Task: estimate the r2SCAN+rVV10 result for orthorhombic NiGe(001)/cubic CdTe(100).
Answer: shortest nearest-neighbor distance across the interface 2.46 Å and dipole-induced potential shift at the interface -1.02 eV

Q: What does r2SCAN+rVV10 give for β-W(100)/TiSi₂(010) (Cmcm)?
A: The work of separation W_sep is 5.36 J/m², the shortest nearest-neighbor distance across the interface is 2.48 Å and the work function difference (W minus TiSi₂) is 0.99 eV.

Q: What does r2SCAN meta-GGA give for the ZnTe(001)–Pd₂Ge interface?
A: The interfacial energy is 0.96 J/m².

Q: What does r2SCAN meta-GGA give for largely disordered Al₃Lu/amorphous ZrO₂, interfacial oxygen 4.5 nm⁻² (remark: a learned potential made the glass; this method failed its lab check)?
A: The effective work function is 3.695 eV.

Task: estimate the r2SCAN meta-GGA result for largely disordered Hf₃Pt/amorphous HfO₂, interfacial oxygen 4.5 nm⁻² (remark: a learned potential made the glass; this method failed its lab check).
Answer: effective work function 3.585 eV

Task: estimate the r2SCAN+rVV10 result for Fe(110) on YF3(010) (β-YF3 structure) (remark: this method failed a lab check: a work of adhesion's change between two substrates).
Answer: work of separation W_sep 0.51 J/m², work of adhesion (capped at twice the metal surface energy) 0.51 J/m² and contact angle θ 145 degrees

Q: What does r2SCAN meta-GGA give for the Si(110)–V₃Si interface, with interfacial Te?
A: The interfacial energy is 0.82 J/m².

Task: estimate the r2SCAN with HSE06's opening result for an a-SiO₂/largely crystalline HfO₂ stack with a dipole layer of 50% Dy/50% Ra oxide, 3.6×10¹⁴ cations cm⁻² (remark: a learned potential made the glass; this method failed its lab check; 4f levels left out).
Answer: theoretical electronic band gap of the slab model 4.970 eV

Q: What does r2SCAN meta-GGA give for the 3C-SiC(110)–V₂C interface?
A: The interfacial energy is 2.42 J/m².

Q: What does r2SCAN with HSE06 band edges give for crystalline NbTiN2 on amorphous ZrO2 with 7 O/nm² between them (remark: a learned potential made the glass; doubtful)?
A: The barrier height Φ_Bp is 3.033 eV.

Q: What does r2SCAN+rVV10 give for cubic LaPd₃(111)/rhombohedral GeSb₂Te₄(0001) (remark: this method failed a lab check: work of separation)?
A: The work of separation W_sep is 1.22 J/m².

Q: What does r2SCAN+rVV10 with HSE06 band edges give for a film of rhombohedral Ba₃As₂O₈(0001) on orthorhombic Ag₂SeO₄(001)?
A: The valence-band offset (Ba₃As₂O₈ minus Ag₂SeO₄) is -0.74 eV and the conduction-band offset (Ba₃As₂O₈ minus Ag₂SeO₄) is 3.49 eV.

Task: estimate the r2SCAN+rVV10 with HSE06 band edges result for a film of tetragonal HgCdTe₂(001) [zincblende (100)] on tetragonal Ba₂PbO₄(001).
Answer: valence-band offset (HgCdTe₂ minus Ba₂PbO₄) 1.07 eV and conduction-band offset (HgCdTe₂ minus Ba₂PbO₄) -0.91 eV

Task: estimate the r2SCAN meta-GGA result for the Ge(110)–Nb₃Os interface.
Answer: interfacial energy 0.76 J/m²

Task: estimate the r2SCAN with HSE06 band edges result for Mo on CdSe(10-10) (remark: this method failed a lab check: a barrier's change between two contacts on one III–V crystal; this method failed a lab check: a barrier's change between two nitrides or other such compounds on Si or Ge).
Answer: barrier height Φ_Bn -0.43 eV and barrier height Φ_Bp 1.84 eV

Task: estimate the HSE06+SOC result for In0.5Ga0.5P/In0.0625Ga0.9375As on GaAs(001).
Answer: conduction-band offset (In₀.₀₆₂₅Ga₀.₉₃₇₅As minus In₀.₅Ga₀.₅P) -0.253 eV, valence-band offset (In₀.₅Ga₀.₅P minus In₀.₀₆₂₅Ga₀.₉₃₇₅As) -0.496 eV, theoretical E_g(In₀.₅Ga₀.₅P) 1.940 eV and theoretical E_g(In₀.₀₆₂₅Ga₀.₉₃₇₅As) 1.191 eV

Task: estimate the r2SCAN+rVV10 with HSE06 band edges result for a film of hexagonal WS₂(0001) on rhombohedral ZnPdF₆(011̄2).
Answer: valence-band offset (WS₂ minus ZnPdF₆) 3.35 eV and conduction-band offset (WS₂ minus ZnPdF₆) 0.96 eV

Q: What does r2SCAN+rVV10 give for a film of Ga(010) on Hf-terminated HfB₂(0001) (aluminium diboride type)?
A: The work of separation W_sep is 3.44 J/m², the work of adhesion (capped at twice the metal surface energy) is 2.64 J/m², the contact angle θ is 0 degrees and the interfacial distance is 2.19 Å.

Task: estimate the r2SCAN+rVV10 result for Pm-3m YMg(110) on P3121 Te(10-10).
Answer: shortest nearest-neighbor distance across the interface 2.71 Å and dipole-induced potential shift at the interface -0.94 eV

Q: What does r2SCAN meta-GGA give for Fe₃Cr/amorphous HfO₂ (remark: a learned potential made the glass)?
A: The Φ_m,vac (separated metal slab) is 4.098 eV and the unrelaxed work of separation is 2.245 J/m².

Q: What does r2SCAN+rVV10 give for B2 HoMg(110)/ferroelectric orthorhombic ZrO₂(210)?
A: The shortest nearest-neighbor distance across the interface is 2.08 Å and the dipole-induced potential shift at the interface is 0.93 eV.

Task: estimate the HSE06+SOC result for the AlₓGa₁₋ₓSb (x = 0.9375)/InAs₁₋ₓSbₓ (x = 0.125) heterojunction, strained to InAs (110).
Answer: conduction-band offset (InAs₀.₈₇₅Sb₀.₁₂₅ minus Al₀.₉₃₇₅Ga₀.₀₆₂₅Sb) -1.296 eV, valence-band offset (Al₀.₉₃₇₅Ga₀.₀₆₂₅Sb minus InAs₀.₈₇₅Sb₀.₁₂₅) 0.103 eV, theoretical E_g(Al₀.₉₃₇₅Ga₀.₀₆₂₅Sb) 1.345 eV and theoretical E_g(InAs₀.₈₇₅Sb₀.₁₂₅) 0.151 eV

Q: What does r2SCAN with HSE06 band edges give for the Ge(111)–LaPd₃ interface (remark: this method failed its lab check)?
A: The barrier height Φ_Bn is 0.60 eV and the barrier height Φ_Bp is 0.05 eV.

Task: estimate the a dielectric-dependent hybrid+SOC result for the β-(AlₓGa₁₋ₓ)₂O₃ (x = 0.625)/β-(AlₓGa₁₋ₓ)₂O₃ (x = 0.375) heterojunction, strained to β-Al₁.₂₅Ga₀.₇₅O₃ (001).
Answer: conduction-band offset (β-Al₀.₇₅Ga₁.₂₅O₃ minus β-Al₁.₂₅Ga₀.₇₅O₃) -0.506 eV, theoretical E_g(β-Al₁.₂₅Ga₀.₇₅O₃) 6.701 eV and theoretical E_g(β-Al₀.₇₅Ga₁.₂₅O₃) 6.058 eV